Computed values

PdBF5 (space group Imm2); r2SCAN; E_form: -2.24 eV per atom
HoIr intermetallic (space group Pm-3m); PBE; E_form: -0.84 eV per atom; vs lab value: formation enthalpy = -161 kJ/mol, or -0.836 eV/atom (298 K, high temperature calorimetry)
SiAs (space group Amm2); r2SCAN; E_form: -0.11 eV per atom
Ta(BO3)(TeO3) (space group P3); PBE; E_form: -2.09 eV per atom
beta-Li3N (space group P63/mmc); r2SCAN+rVV10; E_form: -0.46 eV per atom; vs lab value: Li3N (P6/mmm): formation enthalpy = -165 kJ/mol (298 K)
silver fluoride Ag3F (space group R-3m), no spin; r2SCAN; E_form: -0.63 eV per atom
BaSO4 (space group I41/a); PBE; E_form: -2.19 eV per atom; vs lab value: BaSO4 (Pnma): formation enthalpy = -1466.5 kJ/mol, or -2.5332 eV/atom (298.15 K, precipitated)
Tl2CN2 (space group C2/m); r2SCAN; E_form: 0.07 eV per atom
Hf3Ir2Pt13Sn2 intermetallic (space group P4/mmm); PBE; E_form: -0.76 eV per atom
Sr2Mn3AsP3 (space group Imm2); r2SCAN; E_form: -0.99 eV per atom
manganese hafnium chloride MnHfCl6 (space group R-3); r2SCAN+U+rVV10; E_form: -1.90 eV per atom
barium strontium zirconium nitride BaSrZr2N4 (space group R-3m); r2SCAN; E_form: -1.45 eV per atom